CF2 on hydroxylated bixbyite Y2O3(111) with 3.1 bridging OH per nm², adsorbed without dissociation, 0.52/nm² by r²SCAN+rVV10 (remark: at best metastable, as a reacted form is lower in r2SCAN+rVV10) => shortest bond from adsorbate F to surface Y 2.40 Å, shortest bond from adsorbate C to surface Y 2.46 Å, shortest bond from adsorbate C to surface O 1.34 Å, maximum change in C–F bond length upon adsorption 0.231 Å